First-principles data

When the recoil ejection of OH from the surface of hydroxylated wurtzite ZnO(0001), with 5.6 bridging OH per nm² (kick along the outward normal to the group OH as a whole, which has 3 O-Zn bonds to the surface and whose O lies 0.96 Å below the highest atom, 1.08 nm² cell at 0 K, one trajectory after a recoil of 4.499 eV) is calculated with r²SCAN molecular dynamics, the maximum retarding force on the recoiling OH fragment is 2.18 eV/Å, the Δz(OH) at peak force is 0.63 Å, the polar ejection angle θ of OH at the moment of escape is 2 degrees, the in-plane translational energy of OH on leaving the surface is 0.00 eV, the internal kinetic energy of OH at the moment of escape is 0.06 eV and the substrate kinetic energy as OH escapes from the surface is 0.44 eV.